Computed values

Task: estimate the the study of a defect (r2SCAN, against HSE06's band edges) result for interstitial H in Y2O2(O2) in C2/m.
Answer: mid-gap defect formation energy in the most favourable chemical-potential limit 1.05 eV